DFT results

amorphous phase of InGaZnO4 (3 K/ps quench), O atom (bonded to 1 Ga and 3 Zn at 1.85 to 2.09 Å), quenched sample no. 4, free of defects by LAK on r²SCAN geometries (remark: such values missed their lab check; a learned potential made the glass) => ¹⁷O quadrupolar coupling constant C_Q -3.01 MHz
the gas-phase reaction CH3CN → CH2CN + H by a collision-limit estimate on CCSD(T)//PBE0-D3(BJ) with Lindemann falloff (remark: not checked against measurements) => common logarithm of an upper bound to k in s⁻¹ at 300 °C, N2 bath gas at 100 Pa -21.3
bare W(110), bis(cyclopentadienyl)dimethylhafnium adsorbed on a full inhibitor layer of (dimethylamino)trimethylsilane (bound by SiMe3(NMe2) → SiC5H14N* + ½ H2; 2.0 per nm²), 1.48 nm² cell by r²SCAN+rVV10 (remark: not checked against measurements) => ΔE_ads for the molecularly adsorbed state (negative = stable) -0.65 eV
tetragonal (P42/nmc) ZrO2 co-doped with 12.5 at.% Gd and 12.5 at.% Ta (cation basis), unstressed, disorder represented by a single Zr24Gd4Ta4O64 quasirandom cell by r²SCAN+rVV10 (remark: not checked against measurements) => K_VRH 197 GPa, polycrystalline shear modulus in the Hill approximation 63 GPa
a Ga dangling bond (backed by three N) near the interface of SiO2 on the polar faces of GaN, 0.7 Å into the GaN from interface 1, the Ga face, (0001), of GaN against SiO2, total charge 0, reaction: Ga• + H2O → Ga-OH + H by HISS + transition-state theory with a kT/h prefactor (remark: one path at one site in one model; the dangling bond's spin starts on another atom; the released atom ends up bonded, not free; more than one step, with one saddle converged; not checked against measurements) => decadic logarithm of the forward rate constant in 1/s, corrected for zero-point energy, at 125 °C -10.4, decadic logarithm of the forward rate constant in 1/s, corrected for zero-point energy, at 400 °C -0.7
gas-phase oxidative addition Pt(acac)2 + SiH4 → PtH(SiH3)(acac)2, acac: acetylacetonate by transition-state theory with Eckart tunneling on r²SCAN-D4//ωB97X-D3(BJ) (remark: the same calculation in ωB97M-V missed its lab check on rates; may be far slower at low pressure) => log10 k at 100 °C (high-pressure limit, k in cm³ molecule⁻¹ s⁻¹) -26.6, log10 k at 200 °C (high-pressure limit, k in cm³ molecule⁻¹ s⁻¹) -23.6, log10 k at 300 °C (high-pressure limit, k in cm³ molecule⁻¹ s⁻¹) -21.5, log10 k at 400 °C (high-pressure limit, k in cm³ molecule⁻¹ s⁻¹) -20.1
amorphous In-Ga-Zn oxide (In:Ga:Zn = 1:2:1), O atom (bonded to 1 In, 2 Ga and 1 Zn at 1.86 to 2.37 Å), defect-free, quenched sample 3 by r²SCAN with semicore states (remark: such values missed their lab check; a learned potential made the glass) => ¹⁷O quadrupolar coupling constant C_Q 4.24 MHz
methylated amorphous SiO2 (a model of SiOCH), with 2.8 Si-CH3 and 1.4 OH per nm², reaction O-H* + SiH2I2 → O-SiHI2* + H2, 1.45 nm² cell by rev-vdW-DF2//r²SCAN+rVV10 (remark: r2SCAN+rVV10 missed its lab check on barriers; one patch of a glass that a learned potential made; the slab may have a lower form) => activation energy Ea referenced to the adsorbed state 1.51 eV, transition-state energy relative to the separated reactants 0.96 eV
O_i in a-Ga-Zn-O (Ga:Zn = 2:1), site that forms a peroxide in charge state 0, with O–Ga bond lengths of 2.06 and 2.22 Å for one O and 1.95 and 2.08 Å for the other, EF at the CBM, referenced to ½O2 by HSE06 (relaxed in HSE06) (remark: a learned potential made the glass; not checked against measurements, and a related check on crystals missed; one site in one model) => charged-state formation energy (q = 0) 1.30 eV, charged-state formation energy (q = -1) -0.01 eV, charged-state formation energy (q = -2) -1.55 eV
elementary step CH2CHN(CH2)CH2* + * → CH2CHNCH2* + CH2* on Si-terminated NiSi2(111) by RPBE//rev-vdW-DF2 => activation barrier relative to the adsorbed reactant 1.39 eV
interstitial H in a stack of amorphous Ta2O5 sandwiched between TiN(001) electrodes, 5.7 Å from the electrode's outer plane at interface 1, in the amorphous Ta2O5, 8.6×10¹³ per cm² by HSE06 hybrid DFT (remark: one site in one model; includes a wider rearrangement of the stack; only one void was searched; not checked against measurements) => formation energy with EF at the electrode Fermi level, relative to H2 molecules 0.18 eV
gaseous W(NO)⁻, triplet, anion of: nitrosyltungsten by ωB97X-D3(BJ) (remark: a ground state's spin is unsure) => harmonic vibrational frequency of mode 1 of 4 (ascending order) 366 cm^-1, harmonic vibrational frequency of mode 2 of 4 (ascending order) 368 cm^-1, harmonic vibrational frequency of mode 3 of 4 (ascending order) 612 cm^-1, harmonic vibrational frequency of mode 4 of 4 (ascending order) 1515 cm^-1
B-doped wurtzite GaN with B on 16.7% of cation sites, (0001) film, equibiaxial strain -1%, one SQS realization, cell contents Ga40B8N48 by r²SCAN+rVV10 (remark: not checked against measurements; functionals disagree widely) => thickness-mode electromechanical coupling coefficient kt² 0.0 %
F-43m 3C-SiC with Bi impurities filling 6.25% of the C sites (N_Bi = 3.0×10²¹ cm⁻³), neutral dopants in a periodic supercell, undoped r2SCAN lattice parameters, without SOC by TASK on r²SCAN geometries (remark: not checked against measurements) => Fermi level position above the conduction band edge of the undoped host in the rigid-band approximation (RBA) at the same electron count 1.031 eV, density of states at the Fermi energy for a rigid-band model of the pristine host with equal electron density 5.2e+21 per eV per cm³
Nb–Os pair (neutral atoms, isolated), positive sign corresponds to δ+ on Os, lowest electronic state obtained by scalar-relativistic r²SCAN => electric dipole moment at an internuclear distance of 1.4 Å -1.14 D, electric dipole moment at an internuclear distance of 1.5 Å -1.05 D, electric dipole moment at an internuclear distance of 1.6 Å -0.97 D, electric dipole moment at an internuclear distance of 1.8 Å -1.59 D, electric dipole moment at an internuclear distance of 2 Å -2.05 D
gas-phase ion-pair formation e⁻ + SnCl3(NMe2) → SnCl2(NMe2)⁺ + Cl⁻ + e⁻ by ωB97M-V//ωB97X-D3(BJ) (remark: not checked against measurements) => thermodynamic energy threshold E_thr at 0 K 7.70 eV
the Σ5 (210)[001] symmetric tilt grain boundary in CsCl-type NiAl by LAK + Landauer transport (remark: the same calculation in r2SCAN missed its lab check on pure metals' clean boundaries) => resistance–area product (RA) 0.849 fΩ m², mean probability of electron backscattering at the interface 46.3 %, Landauer conductance per unit area 0.5450 ×10¹⁵ S/m²
GaH2(OH2) + H⁻ channel of DEA to gaseous GaH3(OH2) by B2GP-PLYP-D3(BJ)//ωB97X-D3(BJ) (remark: not checked against measurements) => thermodynamic energy threshold E_thr at 0 K 2.94 eV
gas-phase ion-pair formation e⁻ + MoMe(CO)3 → Mo(CO)3⁺ + CH3⁻ + e⁻ by PBE0-D3(BJ)//ωB97X-D3(BJ) (remark: not checked against measurements) => thermodynamic energy threshold E_thr at 0 K 9.81 eV
near-interface Si dangling bond with three O neighbours in SiO2/Si(001) (model 4), 3.8 Å into the amorphous SiO2 from interface 1, total charge 0, reaction: Si• + H2 → Si-H + H by RPBE (remark: one path at one site in one model; the same calculation in HSE06 missed its lab check) => forward activation energy 0.51 eV, Ea,rev 0.08 eV, energy difference between final and initial states, E_f − Ei 0.43 eV
gaseous Ta(vinyl)Cl4⁻, doublet, anion of: tetrachloro(vinyl)tantalum by ωB97X-D3(BJ) => distance between the central Ta atom and a coordinating C atom 2.120 angstrom, shortest center-to-ligand Ta-Cl distance 2.344 angstrom, maximum centre-to-ligand Ta–Cl distance 2.417 angstrom, smallest ∠(C–Ta–Cl) 88 °, maximum bond angle θ(C-Ta-Cl) 114 °, Cl-Ta-Cl bond angle (min.) 89 °
RhH(PF3)4 adsorbed on Si-terminated MnP-type RhSi(011) (axes b < a < c) by rev-vdW-DF2 => ΔZPE of adsorption -0.03 eV, net charge of the adsorbed species by Bader analysis -0.17 e, ΔΦ upon adsorption (1 adsorbate per 1.58 nm²) -0.16 eV, ω_max of the adsorbate (harmonic) 1507 cm^-1
polar orthorhombic (Pca21) Hf0.5Zr0.5O2, (001) film, +3% biaxial strain, Hf16Zr16O64 SQS cell, single domain, axis 1 = long axis, axis 3 ∥ P (fluorite reference) by DFT-LDA (remark: not checked against measurements) => d33,f (clamped film, out-of-plane) -7.46 pm/V
the reaction Al(Me-amd)(CH3)2* → Al(CH3)2* + Me-amd* on Al-terminated θ-CuAl2(001), Me-amd: N,N'-dimethylacetamidinate by optB88-vdW//rev-vdW-DF2 (remark: this method puts whole depositions too far uphill) => ΔE_rxn (species adsorbed separately) 0.46 eV